Computed values

Task: estimate the RPBE//rev-vdW-DF2 result for HCOOH* → HCOO* + H* over Mo(110) carrying 1.1 PhMe/nm² (A = 1.75 nm²) (remark: any barrier to entering the layer is left out).
Answer: energy of the transition state relative to the gas-phase reactant -0.01 eV

Task: estimate the optB88-vdW//rev-vdW-DF2 result for the reaction Ir(Me-amd)(CO)2* → Ir(Me-amd)(CO)* + CO* on Ir(111) precovered with 23.0 B per nm² (1.61 nm² cell, Me-amd: N,N'-dimethylacetamidinate) (remark: the same calculation in rev-vdW-DF2 missed its lab check on clean surfaces' barriers; the layer has a lower arrangement that the search missed; the surface itself rearranges; the search may have missed a lower arrangement of the layer; the path may rise further; only an estimate, as no saddle converged).
Answer: energy of the transition state relative to the gas-phase reactant -3.26 eV

Q: What does rev-vdW-DF2 give for the reaction Ru(Me-amd)2(CO)2* → Ru(Me-amd)(CO)2* + Me-amd* on Ru(10-15) precovered with 5.9 CO per nm² (1.69 nm² cell, Me-amd: N,N'-dimethylacetamidinate) (remark: this method missed its lab check on clean surfaces' barriers; any barrier to entering the layer is left out)?
A: The energy of the transition state relative to the gas-phase reactant is -4.93 eV.